formula, symmetry, system, method, remark, result
"amorphous mixed oxide of indium, gallium and zinc in the atomic proportions 2:3:1", -, "O atom (bonded to 3 Ga at 1.87 to 1.91 Å), quenched structure 5, no defects", HSE06 on r2SCAN geometries, such values missed their lab check; a learned potential made the glass, ¹⁷O quadrupole coupling constant (C_Q) 5.97 MHz
C2H6/hexagonal La2O3(0001) (clean), -, associative (non-dissociative) adsorption at 0.83 nm⁻², RPBE-D3//r2SCAN+rVV10, -, "adsorption energy, negative when adsorption is favourable -0.25 eV"
SnF4(001) surface, -, "reaction Sn(NH2)4* → Sn vacancy + Sn(NH2)4(g) at a top Sn atom (originally bonded to 6 F), 1.65 nm² surface cell", ωB97M-V//r2SCAN+rVV10, not checked against measurements; a state may be metastable, desorption energy of the etching product 6.06 eV
bare r-SnO2(110) (rutile phase), -, "surface O atom (bonded to 2 Sn, and to Mo of the adsorbate; 0.2 Å above the adsorbate-free surface's top heavy atom) beside reacted MoF6 (split into F5Mo (on O and Sn) and F (on Sn)), surface coverage 0.78 nm⁻²", r2SCAN+rVV10, other products may be lower, bonded O–Sn distance 2.33 angstrom; O–Mo(ads) bond length 1.82 angstrom
"amorphous Si2N2O terminated with 1.7 NH2, 3.4 OH and 3.4 NH per nm²", -, "surface O atom (bonded to H and Si, and to Al of the adsorbate; donating an H bond to N; 0.9 Å below the adsorbate-free surface's top heavy atom) beside intact adsorbed AlMe3, surface coverage 0.85 nm⁻²", HSE06 ΔSCF on r2SCAN+rVV10 geometries, "its lab check passed, but had no case like this; one small patch, and a learned potential made the glass; the surface is metastable, as it has a lower form", "EB(O 1s) (adsorbate-free surface E_vac = 0, calibrated to one experimental line) 537.70 eV; O 1s core-level shift with respect to the substrate line 1.38 eV"
formation of ring-opened SiHOC(CF3)(CHC(CF3)(O))* from cyclo[C(CF3)CHC(CF3)OSiHO]* on Ir(111), -, -, rev-vdW-DF2, this method missed its lab check, activation energy from the adsorbed reactant 0.73 eV
a bilayer of GaSe-type GaInSe2 (Se-In-Ga-Se from the bottom) on SnSe2 in AbC BccB stacking, -, "sites lettered from the bottom, anions in capitals, strained to a common lattice", rev-vdW-DF2, not checked against measurements; sensitive to the choice of valence shells, energy relative to AbC AbbA stacking 8.24 meV per unit cell; distance from the top atomic plane of the lower layer to the bottom atomic plane of the upper layer 3.066 angstrom
t-hafnium oxide, -, Al_Hf, HSE06, the host's gap may be too narrow; not checked against measurements, charge-state transition level (+/-) referenced to the VBM 1.59 eV; charge-state transition level (+/-) under the CBM 4.74 eV
α-cristobalite SiO2(101) slab with 4.9 single Si–OH groups per square nanometer of surface, -, "reaction B-O-H* + ZrCl4 → B-O-ZrCl3* + HCl (next cycle's ligand exchange; following O-H* + BCl3 → O-BCl2* + HCl and then O-BCl2* + H2O → O-BCl(OH)* + HCl and then O-BCl(OH)* + H2O → O-B(OH)2* + HCl; the grafted B is bonded to one O of the surface), 1.63 nm² supercell", HSE06-D3(BJ)//r2SCAN+rVV10, r2SCAN+rVV10 missed its lab check on barriers, "barrier height ΔE‡ referenced to the adsorbed reactant state 0.81 eV; saddle-point energy relative to the reactant asymptote -0.36 eV; reverse activation barrier Ea,r with respect to the adsorbed products 0.32 eV; overall ΔE‡ including the desorption step (greatest rise from any state to any that follows it) 1.03 eV"
HZO, Pc, "Ga_Hf–Si_Hf pair, polar orthorhombic phase, Hf and Zr in alternate (001) planes, charge 0, spin 1/2, about C1 symmetry, nucleus: Si with 6 O at 1.74 to 1.91 Å, part of the defect, 1.74 Å from the atom with the most spin", r2SCAN on HSE06 geometries, "a lower, rearranged state exists", atomic spin population (Voronoi partitioning) -0.013 electrons
gaseous SbCl2I, -, name: dichloroiodoantimony, binary-encounter-Bethe (BEB) theory on G0W0 levels//ωB97X-D3(BJ), not checked against measurements, total electron-impact ionization cross section at 70 eV 16.6 Å²; total electron-impact ionization cross section at 100 eV 15.4 Å²; total electron-impact ionization cross section at 200 eV 11.4 Å²; total electron-impact ionization cross section at 500 eV 6.29 Å²; total electron-impact ionization cross section at 1000 eV 3.72 Å²
the reaction Mo((CH3)3CN)2(N(CH3)2)2* → Mo((CH3)3CN)(N(CH3)2)2* + (CH3)3CN* on Mo(110) precovered with 9.1 CO per nm², -, 1.75 nm² cell, RPBE//rev-vdW-DF2, "the barrier may be far too high, as the path may not begin at the reactant's lowest pose; the layer rearranges into a higher form than its reference, and a lower one may exist; only an estimate, as no saddle converged", apparent activation energy relative to the gas-phase reactant 8.15 eV
Os2Al3, I4/mmm, "free-standing 0.75 nm diameter [100] nanowire, 10 atoms per repeat, as Al6Os4, 300 K, current along the wire", RPBE on rescaled r2SCAN geometries, not checked against measurements; functionals differ widely on its moments, "ballistic Landauer conductance 4.93 G₀; Sharvin conductance per unit cross section GSh/A 0.847 ×10¹⁵ S/m²; Sharvin conductance per unit area relative to the bulk value 1.58; relative conductivity σ/σ_bulk (constant-τ approximation, same τ for both) 0.981; fraction of the ballistic conductance carried by the more conductive spin channel 50 %"
"amorphous mixed oxide of indium, gallium and zinc in the atomic proportions 10:1:1", -, "O atom (neighbours In at 2.07 Å (which has 5 O), In at 2.18 Å (6 O), In at 2.18 Å (6 O); 1.93 Å from the defect) at an O vacancy (charge +2; the missing O was bonded to 4 In; nearest metals In at 2.1 Å, In at 2.2 Å, In at 2.5 Å, In at 2.7 Å and In at 3.0 Å)", HSE06 ΔSCF on r2SCAN geometries, "not checked against measurements; a learned potential made the glass; includes a lasting rearrangement of the glass; without the cell's charged background, about 0.2 eV higher per unit of positive charge", oxygen 1s core-level binding energy minus its mean value in the film without defects -0.55 eV
β-gallium oxide, C2/m, "Zr_Ga–H_i pair, charge 0, on the Ga site with 6 O at 1.94 to 2.07 Å, atom: O with 2 Ga at 1.86 Å and 1 Zr at 2.07 Å, 2.1 Å from the defect", PBEsol ΔSCF on r2SCAN geometries, such values missed their lab check, O 1s BE shift referenced to the same crystallographic site in the pristine host 0.19 eV; O 1s core-level shift with respect to the site-averaged pristine bulk value 0.30 eV
(2×1) dimer reconstruction of silicon (100) bearing one chemisorbed hydrogen atom on each dimer atom, -, "reaction Si-H* + PCl3 → Si-PCl2* + HCl (ligand exchange on a hydrogen-ended surface), 1.18 nm² supercell", RPBE//r2SCAN+rVV10, not checked against measurements, ΔE_ads of the pre-reaction complex (negative when bound) 0.21 eV; reaction energy from separated reactants to separated products 0.30 eV; ΔE_rxn from separated reactants to products still adsorbed on the surface 0.68 eV; energy of desorption of the volatile reaction product -0.38 eV